Simulation summary

GGA-PBEsol gives NRuZr₂ (space group Immm, orthorhombic) an average volume per atom of 16 Å³/atom.
optB88-vdW gives MnNi₂Pt (space group P4/mmm, tetragonal) (under 2.5 GPa pressure) a total magnetic moment per atom of 1.2 μB per atom.
MACE-MPA-0 (machine-learned potential) predicts that Al₃MnNiPtZr₃ (space group P6̄, hexagonal) has an elastic tensor component C44 of 83.14 GPa, a Poisson's ratio (Hill) of 0.331, a polycrystalline longitudinal sound velocity of 5.189 km s⁻¹, an isotropic aggregate VS of 2.607 km s⁻¹ and a θD from the mean sound velocity of 340.6 K.
r²SCAN+rVV10 gives Mn2CoS2O4 (space group Cm) (+1.6% uniaxial strain along [010]) an electronic density of states near the Fermi level (within about 0.2 eV) of 0.266 states/eV per atom, a spin polarization ratio near the Fermi energy of -28.25 %, a max. atomic spin moment ms of 2.767 μ_B, a strain energy of 1.765 meV/atom and a uniaxial stress σ (positive in tension) of 2.258 GPa.
HSE predicts that S₂TeY₂ (space group P3̄m1, trigonal) has a computed electronic band gap of 2.4 eV.
SevenNet-0+D3(BJ) (machine-learned potential) predicts that CdF₈H₄Zn (space group F222, orthorhombic) has a Voigt–Reuss–Hill shear modulus of 21.02 GPa, a Young's modulus (Voigt–Reuss–Hill average) of 57.46 GPa, a Poisson's ratio (Hill) of 0.367, a polycrystalline longitudinal sound velocity of 4.910 km s⁻¹, an isotropic aggregate VS of 2.253 km s⁻¹ and a θD from the mean sound velocity of 356.1 K.
HSE predicts that H₆Rb₃Rh (space group Fm3̄m, cubic) (under 3 GPa pressure) has a computed Eg (direct) of 4.847 eV and a median optical excitation energy of 9.063 eV.
rVV10 predicts that C₆H₁₄O₅ (space group C2, monoclinic) has a computed Eg (direct) of 5.697 eV.
MACE-MPA-0 (machine-learned potential) predicts that Ca₂CuO₆Ru (space group R3, rhombohedral) has an E_form of -1.8 eV/atom.
MACE-MPA-0 (machine-learned potential) predicts that Au₄Ba₂GaZn₃ (space group P4̄m2, tetragonal) (+3% (001) biaxial strain) has an average volume per atom of 24 Å³/atom.
GGA-PBEsol predicts that O₂Rb₅RhS (space group P4/mmm, tetragonal) has a B0 of 23 GPa.
r²SCAN predicts that Ag₃AlCu₄ (space group Pmm2, orthorhombic) has a computed electronic band gap of 0.0 eV.